Simulation summary

| formula | space group | system | theory | thermal expansion anisotropy (α_max − α_min along the cell axes) from 300 K to 800 K in MD with a universal potential [×10⁻⁶ K⁻¹] |
|---|---|---|---|---|
| In6S7 | P21/m | temperature: 800 | PET-MAD | 3.8 |